[r2SCAN+rVV10] orthorhombic CsNa2P (Pmmn, no. 59): nearest neighbours (Na–P) = 2.90 Å, nearest neighbours (Cs–Na) = 3.72 Å
[HSE06] tetragonal PbCmV2O8 (I-4m2, no. 119): theoretical band gap = 0.15 eV
[r2SCAN+rVV10] hexagonal Bi3OTe3 (P63/m, no. 176): states at the Fermi level per eV per atom of its element (Bi 6s) = 0.004, states at the Fermi level per eV per atom of its element (Bi 6p) = 0.28, states at the Fermi level per eV per atom of its element (O 2p) = 0.041, states at the Fermi level per eV per atom of its element (Te 5s) = 0.023, states at the Fermi level per eV per atom of its element (Te 5p) = 0.056
[r2SCAN+U] rhombohedral Mn3TiP6Te2O24 (R3, no. 146): mean Bader basin volume (Mn) = 10.7 Å³, mean Bader basin volume (Ti) = 6.8 Å³, mean Bader basin volume (P) = 2.9 Å³, mean Bader basin volume (Te) = 18.4 Å³, mean Bader basin volume (O) = 16.0 Å³
[r2SCAN] orthorhombic Mn2FeAs2 (Ibam, no. 72): mean Bader basin volume (Mn) = 12.7 Å³, mean Bader basin volume (Fe) = 12.2 Å³, mean Bader basin volume (As) = 23.8 Å³
[r2SCAN] monoclinic Ag5Au5Sn2 (C2/m, no. 12): volume = 18.4 Å³ per atom
[r2SCAN] tetragonal ordered Hf0.5Zr0.5Rh3 (P4/mmm, no. 123): states at the Fermi level = 0.76 per eV per atom
[r2SCAN] monoclinic MgAg4Ga4 (C2/m, no. 12): resistivity times mean free path along worst axis = 12.0 ×10⁻¹⁶ Ω m²
[r2SCAN+rVV10 shifted to the HSE06 gap] monoclinic Cs2RbGe2Br7 (C2/m, no. 12): refractive index at long wavelengths = 2.19, electronic permittivity = 4.78, refractive index at 589 nm = 2.41, birefringence at long wavelengths = 0.129, birefringence at 589 nm = 0.219, onset of direct absorption at 1 per μm = 1.77 eV
[r2SCAN] monoclinic Fe3CoAs4 (Pm, no. 6): elastic constant (C44) = 78.1 GPa, elastic constant (C55) = 105 GPa, elastic constant (C66) = 109 GPa, elastic constant (C15) = -5.6 GPa, elastic constant (C25) = -1.4 GPa, elastic constant (C35) = -0.9 GPa
[r2SCAN+rVV10] ZrTaTe4 (C2/m): unscreened plasma energy of free electrons = 3.58 eV, least unscreened plasma energy over polarisations = 1.43 eV, lowest plasmon = 17.75 eV, sunlight absorbed by an opaque piece = 57 %, daylight through a 10 nm film = 56 %, width of hyperbolic range = 0.16 eV
[r2SCAN] cubic La4PtIn12 (Im-3m, no. 229): shear modulus = 40.9 GPa, Young's modulus = 101 GPa, Poisson ratio = 0.23, density = 8.01 g/cm³, hydrostatic bulk modulus = 63.4 GPa, universal anisotropy index = 0.01